The (010) surface of Cu₂V₂O₇ (Fdd2, no. 43) (O termination above CuO) was studied in DFT-r2SCAN, where its displacement of surface oxygen atoms away from the middle of the slab equals -0.05 angstrom.

The (101̄0) surface of YbCuPb (P6₃/mmc, no. 194) (half a plane of Yb termination above CuPb) was studied in DFT-r2SCAN, where its displacement of surface ytterbium atoms away from the middle of the slab equals -0.50 angstrom.

The (110) surface of HfNiCuIn (F4̄3m, no. 216) (HfNiCuIn termination above HfNiCuIn) was studied in DFT-r2SCAN, where its displacement of surface hafnium atoms away from the middle of the slab equals -0.01 angstrom, its displacement of surface nickel atoms away from the middle of the slab equals -0.18 angstrom, its displacement of surface copper atoms away from the middle of the slab equals -0.03 angstrom and its displacement of surface indium atoms away from the middle of the slab equals 0.10 angstrom.

The (110) surface of wurtzite-stannite Cu₂MgSiS₄ (MgS termination above CuS) was studied in DFT-r2SCAN, where its displacement of surface sulfur atoms away from the middle of the slab equals 0.13 angstrom and its displacement of surface magnesium atoms away from the middle of the slab equals -0.69 angstrom.